DFT results

GW (G0W0@PBE) gives cubic strontium difluoride [Fm$\bar{3}$m, No. 225] (+0.8% biaxial strain in the (110) plane) a computed band gap of 10.12 eV.